Calculations on the gas-phase reaction [ScBr3]2 → 2 ScBr3 with ωB97M(2)//PBE0-D3(BJ) (remark: not checked against measurements) yield a ΔH_diss(298 K) of 200.6 kJ mol⁻¹. Calculations on the fluorine-on-oxygen substitutional defect in InGaZnO4 (amorphous, 270 K/ps cooling) (O position, pre-defect bond distances (Å): 1.88 (Ga), 2.18 (In), 2.22 (Ga), 2.30 (In), E_C − E_F = 0, ref. ½F2 and ½O2) with HSE06 (remark: a learned potential made the glass; not checked against measurements; one site in one model; may include the glass's own relaxation; includes a lasting rearrangement of the glass) yield a defect formation energy E^f[X^q] for q = -1 of 0.21 eV. With r2SCAN, we obtain for the bcc Mo(110) / D513 Pd2Al3(11-20) junction (bottom-up sequence, lattice matching 11:2 (surface cells), largest strain 0.6%, in-plane rotation of close-packed rows 8° per successive crystal) (remark: an idealized interface) an interfacial layer separation between the bottom Mo and the top Pd2Al3 of 2.26 Å, a minimum Mo-Al interatomic distance, lower Mo to upper Pd2Al3 of 2.59 Å and a minimum Mo-Pd interatomic distance, lower Mo to upper Pd2Al3 of 2.71 Å. Calculations on an Al atom (bonded to 1 H at 1.71 Å and 5 O at 1.82 to 1.92 Å; bonded to the added H; 0.1 Å into the amorphous Al2O3 from the interface) at interstitial H (charge -1; 0.3 Å into the amorphous ZrO2 from the interface) in a stack of amorphous ZrO2 on an amorphous Al2O3 substrate with HSE06 ΔSCF (remark: atoms' shifts narrowly missed their lab check; one small model of the interface; the frozen core made Al's shifts 12% off in test molecules) yield an aluminum 2p binding energy minus its average over the interior of the amorphous Al2O3 lacking the defect of -1.38 eV. With PBEsol (partly with r²SCAN force constants) + T-matrix and Boltzmann transport, we obtain for a Zn dopant on a C site in 3C-SiC in F-43m (1×10²⁰ cm⁻³ defects in the +4 charge state, Zn displaced on relaxation into an interstitial–vacancy-like pair, without phonon–carrier scattering) (remark: the same calculation in r2SCAN missed its lab check on dopants that give free carriers; may not be converged in the phonon mesh; from a small supercell, whose images affect the defect strongly) a κ_lat at room temperature with the defects modeled as pure mass disorder of 234 W/m·K. Calculations on H2 adsorbed on a full inhibitor layer of butylphosphonic acid (bound by BuPO3H2 → PC4H10O3* + ½ H2; 5.4 per nm²) on clean Cu(111) (cell footprint 1.48 nm², gas pressure set to 10 Pa) with transition-state theory on rev-vdW-DF2//r²SCAN+rVV10 (remark: r2SCAN+rVV10 missed its lab check on layers' densities and losses; includes a rearrangement of the surface) yield a log10 of the equilibrium fractional coverage by the intact molecule at 250 °C, ignoring reactions of -6.6. Calculations on a single gas-phase pair of neutral Cu and Os atoms (lowest-energy electronic solution found, vs. two non-interacting atoms) with scalar-relativistic PBE0 (remark: not checked against measurements; lacks spin-orbit coupling, which matters here) yield an interatomic potential at 1 Å of 151.6 eV, an interatomic potential at 1.1 Å of 92.83 eV, an interatomic potential at 1.2 Å of 57.31 eV, an interatomic potential at 1.3 Å of 35.60 eV, an interatomic potential at 1.4 Å of 22.24 eV and an interatomic potential at 1.5 Å of 13.80 eV. With HSE06 on r²SCAN+rVV10 geometries, we obtain for Pca2₁ HfO2 with 9.38% Mn on cation sites, compensated by vacancies on 4.69% of O sites (unstressed, one Hf29Mn3O61 SQS, uniform polarization inversion, polar → tetragonal → reversed polar) (remark: not checked against measurements; the polar phase is strongly distorted; the tetragonal structure is distorted; the reversed state isn't stable) a barrier to reach the tetragonal phase of 10.5 meV per formula unit.